Computed values

Q: What does HSE06 give for Cl on C's site next to a vacancy of Si in 4H-SiC in P63mc (4H polytype, charge +2, spin 3/2, on the hexagonal site of Si and the quasi-cubic site of C, about Cs symmetry, nucleus: C with 4 Si at 1.88 to 1.89 Å, 2.9 Å from the atom with the most spin, mean of 3 alike) (remark: a state with opposed spins is lower; the ground state is unsure)?
A: The A_iso(¹³C) is 5.91 MHz, the ¹³C anisotropic hyperfine parameter b (A∥ = a + 2b) is 1.56 MHz, the spin-up minus spin-down electron count in the atom's Voronoi cell is 0.042 electrons, the s contribution to the site's PAW-sphere spin magnetisation is 0.003 electrons and the site-projected net spin of p character (PAW sphere) is 0.024 electrons.